Q: What does r2SCAN give for A15 W (ε_biax = -1.5% in the (001) plane)?
A: The computed band gap Eg is 0.00 eV.
Experimentally, unstrained W (β, Pm-3n) has a band gap of 0 eV (a metal, no gap).

Task: estimate the r²SCAN+D4 result for MgZnS2 (Pna21).
Answer: computed band gap Eg 3.54 eV